{"formula": "diamond cubic elemental silicon", "sg": "Fd-3m, cubic", "case": "fluorine–oxygen defect pair (F(i)–O(i)), charge +1, C1 but nearly Cs symmetry, local vibrational mode: the 3rd highest of 3, mainly a stretch of Si-F", "xc": "PBEsol at r²SCAN's lattice", "harmonic wavenumber (64-site cell, one k-point) [cm-1]": 556}
{"formula": "SiO2 (amorphous, surface OH: 4.1 nm⁻²)", "case": "band of the Si-O stretch of O bonded to Hf and Si (mixed with the motion of the slab's own bonds; one mode per cell) at the reacting site before the step O-H* + O-HfCl3* → (O)2HfCl2* + HCl (earlier: HfCl4 binds at O-H and loses Cl as HCl), cell covering 1.5 square nanometres", "xc": "rev-vdW-DF2", "remark": "such values missed their lab check in r2SCAN+rVV10; one small patch, and a learned potential made the glass", "harmonic wavenumber [cm-1]": 1049}
{"formula": "β-Si3N4(0001) surface terminated with 6.0 NH2 and 6.0 NH per nm²", "case": "band of the N-H stretch of weakly hydrogen-bonded NH bonded to two Si (one mode per cell) at the reacting site before the step N-H* + SiMe3Cl → N-SiMe2Cl* + CH4, cell covering 1.5 square nanometres", "xc": "HSE06-D3(BJ)", "remark": "such values missed their lab check in r2SCAN+rVV10", "harmonic wavenumber [cm-1]": 3441}
{"formula": "hydroxylated m-HfO2(-111) with 2.3 terminal and 2.3 bridging OH groups per nm²", "case": "band of the torsion of OH bonded to Hf (mixed with the Hf-O stretch of OH bonded to Hf; one mode per cell) at the reacting site before the step O-H* + SiMe2(NMe2)2 → O-SiMe2(NMe2)* + HNMe2, cell covering 1.3 square nanometres", "xc": "PBEsol", "remark": "such values missed their lab check in r2SCAN+rVV10", "harmonic wavenumber [cm-1]": 537}
{"formula": "hydroxylated α-Al2O3(0001) surface with 15.3 bridging OH groups per nm²", "case": "band of the bend of OH bonded to two Al and Hf (the lower in wavenumber of 2 such; 2 modes per cell) at the reacting site before the step O-H* + O-HfCl3* → (O)2HfCl2* + HCl (earlier: HfCl4 binds at O-H and loses Cl as HCl), cell covering 1.4 square nanometres", "xc": "r²SCAN+rVV10", "remark": "such values missed their lab check in r2SCAN+rVV10", "harmonic wavenumber (intensity-weighted mean) [cm-1]": 875, "harmonic wavenumber with D in place of H [cm-1]": 680}